Calculated properties

Task: estimate the PBE result for K3TaS4 (potassium tantalum sulfide) in Cmc2_1.
Answer: E_f -1.28 eV/atom